{"formula": "hexagonal Cs6K3AlSb4", "sg": "P6_3/mmc, No. 194", "xc": "r²SCAN+rVV10", "√⟨u_c²⟩ of Sb at 298 K [Å]": 0.158, "r.m.s. amplitude of thermal vibration of Sb transverse to the c-axis at T = 298 K [Å]": 0.136}
{"formula": "tetragonal Y2Pd2O5", "sg": "P4_2/m, No. 84", "xc": "r2SCAN meta-GGA", "√⟨u_c²⟩ of Y at 298 K [Å]": 0.075, "r.m.s. amplitude of thermal vibration of Y transverse to the c-axis at T = 298 K [Å]": 0.073, "√⟨u_c²⟩ of Pd at 298 K [Å]": 0.059, "r.m.s. amplitude of thermal vibration of Pd transverse to the c-axis at T = 298 K [Å]": 0.065, "√⟨u_c²⟩ of O at 298 K [Å]": 0.076, "r.m.s. amplitude of thermal vibration of O transverse to the c-axis at T = 298 K [Å]": 0.081}
{"formula": "YPSe3S", "sg": "P-1", "xc": "r²SCAN+rVV10", "r.m.s. amplitude of vibration of selenium parallel to the a axis at 298 K [Å]": 0.117, "square root of the b-axis mean-square displacement of Se at 298 K [Å]": 0.136, "√⟨u_c²⟩ of Se at 298 K [Å]": 0.135, "r.m.s. amplitude of vibration of sulfur parallel to the a axis at 298 K [Å]": 0.123, "square root of the b-axis mean-square displacement of S at 298 K [Å]": 0.114, "√⟨u_c²⟩ of S at 298 K [Å]": 0.135}
{"formula": "Hg3AsSe4Br", "sg": "P63mc", "xc": "r²SCAN+rVV10", "√⟨u_c²⟩ of Hg at 298 K [Å]": 0.224, "r.m.s. amplitude of thermal vibration of Hg transverse to the c-axis at T = 298 K [Å]": 0.148, "√⟨u_c²⟩ of As at 298 K [Å]": 0.137, "r.m.s. amplitude of thermal vibration of As transverse to the c-axis at T = 298 K [Å]": 0.123, "√⟨u_c²⟩ of Se at 298 K [Å]": 0.149, "r.m.s. amplitude of thermal vibration of Se transverse to the c-axis at T = 298 K [Å]": 0.123}
{"formula": "orthorhombic YAsS", "sg": "Pnma, No. 62", "xc": "r2SCAN meta-GGA", "r.m.s. amplitude of vibration of sulfur parallel to the a axis at 298 K [Å]": 0.078, "square root of the b-axis mean-square displacement of S at 298 K [Å]": 0.074, "√⟨u_c²⟩ of S at 298 K [Å]": 0.075}
{"formula": "Co2N", "sg": "Pnnm", "xc": "r2SCAN meta-GGA", "r.m.s. amplitude of vibration of cobalt parallel to the a axis at 298 K [Å]": 0.076, "square root of the b-axis mean-square displacement of Co at 298 K [Å]": 0.076, "√⟨u_c²⟩ of Co at 298 K [Å]": 0.072, "r.m.s. amplitude of vibration of nitrogen parallel to the a axis at 298 K [Å]": 0.077, "square root of the b-axis mean-square displacement of N at 298 K [Å]": 0.073, "√⟨u_c²⟩ of N at 298 K [Å]": 0.067}
{"formula": "triclinic niobium trisulfide", "xc": "r²SCAN+rVV10", "r.m.s. amplitude of vibration of niobium parallel to the a axis at 298 K [Å]": 0.074, "square root of the b-axis mean-square displacement of Nb at 298 K [Å]": 0.063, "√⟨u_c²⟩ of Nb at 298 K [Å]": 0.074, "r.m.s. amplitude of vibration of sulfur parallel to the a axis at 298 K [Å]": 0.088, "square root of the b-axis mean-square displacement of S at 298 K [Å]": 0.085, "√⟨u_c²⟩ of S at 298 K [Å]": 0.098}
{"formula": "monoclinic BaFe2Se3", "sg": "Pm, No. 6", "xc": "r²SCAN+rVV10", "r.m.s. amplitude of vibration of selenium parallel to the a axis at 298 K [Å]": 0.154, "square root of the b-axis mean-square displacement of Se at 298 K [Å]": 0.108, "√⟨u_c²⟩ of Se at 298 K [Å]": 0.129}
{"formula": "kesterite copper zinc germanium sulfide", "sg": "I-4, No. 82", "xc": "r2SCAN meta-GGA", "√⟨u_c²⟩ of S at 298 K [Å]": 0.090, "r.m.s. amplitude of thermal vibration of S transverse to the c-axis at T = 298 K [Å]": 0.089}
{"formula": "orthorhombic calcium tartrate", "sg": "C222_1, No. 20", "xc": "r2SCAN meta-GGA", "r.m.s. amplitude of vibration of calcium parallel to the a axis at 298 K [Å]": 0.095, "square root of the b-axis mean-square displacement of Ca at 298 K [Å]": 0.092, "√⟨u_c²⟩ of Ca at 298 K [Å]": 0.103, "r.m.s. amplitude of vibration of hydrogen parallel to the a axis at 298 K [Å]": 0.159, "square root of the b-axis mean-square displacement of H at 298 K [Å]": 0.141, "√⟨u_c²⟩ of H at 298 K [Å]": 0.175}
{"formula": "tetragonal NiAlCrO4", "sg": "P4_122, No. 91", "xc": "r²SCAN+U", "√⟨u_c²⟩ of O at 298 K [Å]": 0.065, "r.m.s. amplitude of thermal vibration of O transverse to the c-axis at T = 298 K [Å]": 0.064}
{"formula": "rhombohedral Nb2Ru3Sn2", "sg": "R3m, No. 160", "xc": "r2SCAN meta-GGA", "√⟨u_c²⟩ of Nb at 298 K [Å]": 0.060, "r.m.s. amplitude of thermal vibration of Nb transverse to the c-axis at T = 298 K [Å]": 0.060, "√⟨u_c²⟩ of Ru at 298 K [Å]": 0.057, "r.m.s. amplitude of thermal vibration of Ru transverse to the c-axis at T = 298 K [Å]": 0.057, "√⟨u_c²⟩ of Sn at 298 K [Å]": 0.064, "r.m.s. amplitude of thermal vibration of Sn transverse to the c-axis at T = 298 K [Å]": 0.062}
{"formula": "tetragonal ZnInAlSe4", "sg": "I-4, No. 82", "xc": "r²SCAN+rVV10", "√⟨u_c²⟩ of Se at 298 K [Å]": 0.106, "r.m.s. amplitude of thermal vibration of Se transverse to the c-axis at T = 298 K [Å]": 0.107}
{"formula": "monoclinic YCrOTe2", "sg": "C2/m, No. 12", "xc": "r2SCAN meta-GGA", "r.m.s. amplitude of vibration of yttrium parallel to the a axis at 298 K [Å]": 0.096, "square root of the b-axis mean-square displacement of Y at 298 K [Å]": 0.082, "√⟨u_c²⟩ of Y at 298 K [Å]": 0.095, "r.m.s. amplitude of vibration of chromium parallel to the a axis at 298 K [Å]": 0.083, "square root of the b-axis mean-square displacement of Cr at 298 K [Å]": 0.084, "√⟨u_c²⟩ of Cr at 298 K [Å]": 0.100}
{"formula": "inverse weberite ZnFeF5·2H2O", "xc": "r²SCAN+U", "r.m.s. amplitude of vibration of fluorine parallel to the a axis at 298 K [Å]": 0.108, "square root of the b-axis mean-square displacement of F at 298 K [Å]": 0.123, "√⟨u_c²⟩ of F at 298 K [Å]": 0.134}
{"formula": "monoclinic AgMgZnF6", "sg": "C2/c, No. 15", "xc": "r2SCAN meta-GGA", "r.m.s. amplitude of vibration of zinc parallel to the a axis at 298 K [Å]": 0.089, "square root of the b-axis mean-square displacement of Zn at 298 K [Å]": 0.089, "√⟨u_c²⟩ of Zn at 298 K [Å]": 0.112, "r.m.s. amplitude of vibration of fluorine parallel to the a axis at 298 K [Å]": 0.110, "square root of the b-axis mean-square displacement of F at 298 K [Å]": 0.112, "√⟨u_c²⟩ of F at 298 K [Å]": 0.121}
{"formula": "calcium ferrite-type magnesium aluminate", "sg": "Pnma, No. 62", "xc": "r2SCAN meta-GGA", "r.m.s. amplitude of vibration of oxygen parallel to the a axis at 298 K [Å]": 0.065, "square root of the b-axis mean-square displacement of O at 298 K [Å]": 0.059, "√⟨u_c²⟩ of O at 298 K [Å]": 0.061}
{"formula": "CaFe2PN", "sg": "Cmcm", "xc": "r2SCAN meta-GGA", "r.m.s. amplitude of vibration of calcium parallel to the a axis at 298 K [Å]": 0.070, "square root of the b-axis mean-square displacement of Ca at 298 K [Å]": 0.072, "√⟨u_c²⟩ of Ca at 298 K [Å]": 0.071, "r.m.s. amplitude of vibration of iron parallel to the a axis at 298 K [Å]": 0.075, "square root of the b-axis mean-square displacement of Fe at 298 K [Å]": 0.061, "√⟨u_c²⟩ of Fe at 298 K [Å]": 0.063}
{"formula": "Cs2MnO4", "sg": "Pnma", "xc": "r²SCAN+U", "r.m.s. amplitude of vibration of oxygen parallel to the a axis at 298 K [Å]": 0.163, "square root of the b-axis mean-square displacement of O at 298 K [Å]": 0.169, "√⟨u_c²⟩ of O at 298 K [Å]": 0.166}
{"formula": "tetragonal BaNd2In2O7", "sg": "P4_2/mnm, No. 136", "xc": "r2SCAN meta-GGA", "√⟨u_c²⟩ of Ba at 298 K [Å]": 0.087, "r.m.s. amplitude of thermal vibration of Ba transverse to the c-axis at T = 298 K [Å]": 0.097, "√⟨u_c²⟩ of Nd at 298 K [Å]": 0.065, "r.m.s. amplitude of thermal vibration of Nd transverse to the c-axis at T = 298 K [Å]": 0.070, "√⟨u_c²⟩ of In at 298 K [Å]": 0.071, "r.m.s. amplitude of thermal vibration of In transverse to the c-axis at T = 298 K [Å]": 0.059}
{"formula": "Tl2AcPu3O12", "sg": "R-3m", "xc": "r2SCAN meta-GGA", "√⟨u_c²⟩ of O at 298 K [Å]": 0.119, "r.m.s. amplitude of thermal vibration of O transverse to the c-axis at T = 298 K [Å]": 0.123}
{"formula": "trigonal HgCdSe2", "sg": "P3m1, No. 156", "xc": "r²SCAN+rVV10", "√⟨u_c²⟩ of Hg at 298 K [Å]": 0.206, "r.m.s. amplitude of thermal vibration of Hg transverse to the c-axis at T = 298 K [Å]": 0.220, "√⟨u_c²⟩ of Cd at 298 K [Å]": 0.159, "r.m.s. amplitude of thermal vibration of Cd transverse to the c-axis at T = 298 K [Å]": 0.160, "√⟨u_c²⟩ of Se at 298 K [Å]": 0.144, "r.m.s. amplitude of thermal vibration of Se transverse to the c-axis at T = 298 K [Å]": 0.153}
{"formula": "orthorhombic LaPS", "sg": "Pnma, No. 62", "xc": "r2SCAN meta-GGA", "r.m.s. amplitude of vibration of sulfur parallel to the a axis at 298 K [Å]": 0.092, "square root of the b-axis mean-square displacement of S at 298 K [Å]": 0.076, "√⟨u_c²⟩ of S at 298 K [Å]": 0.078}
{"formula": "Cs3Ta(O2)4", "sg": "I-42m", "xc": "r2SCAN meta-GGA", "√⟨u_c²⟩ of Cs at 298 K [Å]": 0.178, "r.m.s. amplitude of thermal vibration of Cs transverse to the c-axis at T = 298 K [Å]": 0.151, "√⟨u_c²⟩ of Ta at 298 K [Å]": 0.112, "r.m.s. amplitude of thermal vibration of Ta transverse to the c-axis at T = 298 K [Å]": 0.112, "√⟨u_c²⟩ of O at 298 K [Å]": 0.152, "r.m.s. amplitude of thermal vibration of O transverse to the c-axis at T = 298 K [Å]": 0.151}
{"formula": "CrO2F2", "sg": "P21/c", "xc": "r²SCAN+rVV10", "r.m.s. amplitude of vibration of chromium parallel to the a axis at 298 K [Å]": 0.121, "square root of the b-axis mean-square displacement of Cr at 298 K [Å]": 0.122, "√⟨u_c²⟩ of Cr at 298 K [Å]": 0.104, "r.m.s. amplitude of vibration of oxygen parallel to the a axis at 298 K [Å]": 0.153, "square root of the b-axis mean-square displacement of O at 298 K [Å]": 0.151, "√⟨u_c²⟩ of O at 298 K [Å]": 0.154}
{"formula": "triclinic LiMnO(AsO4)", "sg": "P-1, No. 2", "xc": "r²SCAN+U", "r.m.s. amplitude of vibration of lithium parallel to the a axis at 298 K [Å]": 0.112, "square root of the b-axis mean-square displacement of Li at 298 K [Å]": 0.125, "√⟨u_c²⟩ of Li at 298 K [Å]": 0.138, "r.m.s. amplitude of vibration of manganese parallel to the a axis at 298 K [Å]": 0.060, "square root of the b-axis mean-square displacement of Mn at 298 K [Å]": 0.060, "√⟨u_c²⟩ of Mn at 298 K [Å]": 0.055}
{"formula": "tetragonal Zn4BeS5", "sg": "I-4m2, No. 119", "xc": "r2SCAN meta-GGA", "√⟨u_c²⟩ of Zn at 298 K [Å]": 0.097, "r.m.s. amplitude of thermal vibration of Zn transverse to the c-axis at T = 298 K [Å]": 0.099, "√⟨u_c²⟩ of Be at 298 K [Å]": 0.096, "r.m.s. amplitude of thermal vibration of Be transverse to the c-axis at T = 298 K [Å]": 0.096, "√⟨u_c²⟩ of S at 298 K [Å]": 0.084, "r.m.s. amplitude of thermal vibration of S transverse to the c-axis at T = 298 K [Å]": 0.085}
{"formula": "orthorhombic YNiGa4", "sg": "Cmcm, No. 63", "xc": "r2SCAN meta-GGA", "r.m.s. amplitude of vibration of yttrium parallel to the a axis at 298 K [Å]": 0.077, "square root of the b-axis mean-square displacement of Y at 298 K [Å]": 0.076, "√⟨u_c²⟩ of Y at 298 K [Å]": 0.100, "r.m.s. amplitude of vibration of nickel parallel to the a axis at 298 K [Å]": 0.077, "square root of the b-axis mean-square displacement of Ni at 298 K [Å]": 0.078, "√⟨u_c²⟩ of Ni at 298 K [Å]": 0.085}
{"formula": "monoclinic potassium dithioferrate", "sg": "C2/c, No. 15", "xc": "r2SCAN meta-GGA", "r.m.s. amplitude of vibration of potassium parallel to the a axis at 298 K [Å]": 0.177, "square root of the b-axis mean-square displacement of K at 298 K [Å]": 0.169, "√⟨u_c²⟩ of K at 298 K [Å]": 0.175, "r.m.s. amplitude of vibration of iron parallel to the a axis at 298 K [Å]": 0.124, "square root of the b-axis mean-square displacement of Fe at 298 K [Å]": 0.133, "√⟨u_c²⟩ of Fe at 298 K [Å]": 0.099}
{"formula": "rhombohedral GaGeS", "sg": "R-3m, No. 166", "xc": "r²SCAN+rVV10", "√⟨u_c²⟩ of Ga at 298 K [Å]": 0.111, "r.m.s. amplitude of thermal vibration of Ga transverse to the c-axis at T = 298 K [Å]": 0.102, "√⟨u_c²⟩ of Ge at 298 K [Å]": 0.107, "r.m.s. amplitude of thermal vibration of Ge transverse to the c-axis at T = 298 K [Å]": 0.109, "√⟨u_c²⟩ of S at 298 K [Å]": 0.119, "r.m.s. amplitude of thermal vibration of S transverse to the c-axis at T = 298 K [Å]": 0.097}
{"formula": "monoclinic Cs3PuO4(OH)2·3H2O", "sg": "C2/c, No. 15", "xc": "r2SCAN meta-GGA", "r.m.s. amplitude of vibration of cesium parallel to the a axis at 298 K [Å]": 0.153, "square root of the b-axis mean-square displacement of Cs at 298 K [Å]": 0.148, "√⟨u_c²⟩ of Cs at 298 K [Å]": 0.153, "r.m.s. amplitude of vibration of plutonium parallel to the a axis at 298 K [Å]": 0.112, "square root of the b-axis mean-square displacement of Pu at 298 K [Å]": 0.113, "√⟨u_c²⟩ of Pu at 298 K [Å]": 0.107}
{"formula": "orthorhombic silver copper sulfide", "sg": "Cmcm, No. 63", "xc": "r2SCAN meta-GGA", "r.m.s. amplitude of vibration of silver parallel to the a axis at 298 K [Å]": 0.200, "square root of the b-axis mean-square displacement of Ag at 298 K [Å]": 0.240, "√⟨u_c²⟩ of Ag at 298 K [Å]": 0.130, "r.m.s. amplitude of vibration of copper parallel to the a axis at 298 K [Å]": 0.132, "square root of the b-axis mean-square displacement of Cu at 298 K [Å]": 0.154, "√⟨u_c²⟩ of Cu at 298 K [Å]": 0.148}